{"compound": "SrCuSF", "space_group": "P4/nmm", "system": "vanadium atom occupying a Cu lattice site, optimal growth conditions for forming the defect", "method": "r2SCAN with HSE06 band edges", "remark": "further charges may be stable", "formation energy with Fermi level in mid gap [eV]": 3.05}
{"compound": "Hg2TeS", "space_group": "P-4m2", "system": "(001) surface, ending in half a plane of Hg over S and, on the other side, ending in half a plane of Hg over Te", "method": "r2SCAN+rVV10", "mean surface energy [J/m²]": 0.24, "mean tensile surface stress averaged over directions [N/m]": 0.2}